Calculated properties

Compound & Case & Functional & Remark & Result \\
\hline
Ti–O bond cleavage in Ti(OH)$_{3}$-OTi(OH)$_{3}$ (a cluster model of TiO$_{2}$) by Cl⁻ in aqueous solution & pathway with the entering group first bound to the metal, at 1 M etchant with 3 more explicit waters & ωB97M-V/SMD//B3LYP-D4 & this method missed its lab check; includes the metal's uptake of water; the metal may hold too few waters; forms with a further bridge, which can be much lower, were left out & ΔE$_{elec}$ of TS1 (Ti-Cl formation) vs. separated reactants -38.1 kJ mol⁻¹; ΔE$_{elec}$ (separated reactants → INT, bond intact, new metal-bound group other than H2O) -66.4 kJ mol⁻¹; ΔE$_{elec}$ of the Ti–O bond-breaking transition state TS2 vs. separated reactants -41.5 kJ mol⁻¹; product complex (PC) electronic energy relative to infinitely separated reactants -36.7 kJ mol⁻¹ \\
the aqueous cleavage of the Si-O bond of SiF3-OSiH3 (a cluster model of SiO2) by HF & 6 further explicit waters, etchant at 1 mol/L, associative path & ωB97M-V/SMD//B3LYP-D4 & this method missed its lab check; no saddle was found, so a constrained structure stands in for it & ΔE$_{elec}$ of TS1 (Si-F formation) vs. separated reactants -29.0 kJ mol⁻¹ \\
H$_{2}$PO$_{4}$⁻ pathway for Si–N cleavage of the SiO_xN_y model cluster Si(OSiH$_{3}$)$_{2}$(NH$_{2}$)-NHSiH$_{3}$ in water & 3 additional explicit H₂O, etchant at 1 mol L⁻¹, associative reaction path & ωB97M-V/SMD//B3LYP-D4 & this method missed its lab check; no saddle was found, so a constrained structure stands in for it & ΔE$_{elec}$ of TS1 (Si-O formation) vs. separated reactants -38.1 kJ mol⁻¹ \\
Si–O bond cleavage in Si(OH)$_{3}$-OAl(OH)$_{2}$(H$_{2}$O) (aluminum silicate cluster model) by HF in aqueous solution & 3 additional explicit H₂O, etchant at 1 mol L⁻¹, associative reaction path & ωB97M-V/SMD//B3LYP-D4 & this method missed its lab check; includes the metal's uptake of water; the metal may hold too few waters; forms with a further bridge, which can be much lower, were left out & ΔE$_{elec}$ of TS1 (Si-F formation) vs. separated reactants -65.2 kJ mol⁻¹; electronic energy of the first intermediate (adduct) relative to the separated reactants -67.7 kJ mol⁻¹ \\
H$_{2}$PO$_{4}$⁻-induced splitting of Al(OH)$_{2}$(H$_{2}$O)-NHAl(OH)$_{2}$(H$_{2}$O) (AlN model cluster) at its Al–N bond under aqueous conditions & pathway with the entering group first bound to the metal, at 1 M etchant with 3 more explicit waters & ωB97M-V/SMD//B3LYP-D4 & this method missed its lab check; includes the metal's uptake of water; the metal may hold too few waters; forms with a further bridge, which can be much lower, were left out & ΔE$_{elec}$ of TS1 (Al-O formation) vs. separated reactants -85.3 kJ mol⁻¹; product complex (PC) electronic energy relative to infinitely separated reactants -166.2 kJ mol⁻¹ \\
H$_{3}$O⁺-assisted hydrolysis of InCl$_{2}$(H$_{2}$O)–PH$_{2}$ (a cluster mimicking InP) at the In–P bond in water & 3 additional explicit water molecules, 1 M etchant, hydrolysis & ωB97M-V/SMD//B3LYP-D4 & this method missed its lab check; includes the metal's uptake of water; the metal may hold too few waters & electronic energy of the first transition state relative to the separated reactants (2 H transfers) 7.9 kJ/mol \\
Si–Si bond cleavage in the SiGe cluster model SiF$_{3}$-Si(SiH$_{3}$)$_{2}$GeH$_{3}$ by OH⁻ in aqueous solution & 3 additional explicit H₂O, etchant at 1 mol L⁻¹, associative reaction path & ωB97M-V/SMD//B3LYP-D4 & this method missed its lab check; no saddle was found, so a constrained structure stands in for it & electronic energy of TS1 (Si–O bond formation and H transfer) relative to the separated reactants -29.1 kJ mol⁻¹ \\